Simulation summary

r²SCAN+rVV10 gives the etch step F2(g) → F (on a further Si and its neighbour Si) + F (on the site's own Si), with the surface's Si-Si parted (the first reaction of F2 near the Si-Si chain bond of (*Si)(*SiH)SiF2; once the site has reacted with 1 HF) on Si(110):H (1 H per top Si) (simulation box with 1.25 nm² in-plane area) an outward dipole moment of the cell with the products adsorbed, relative to the unreacted surface of -0.08 e Å.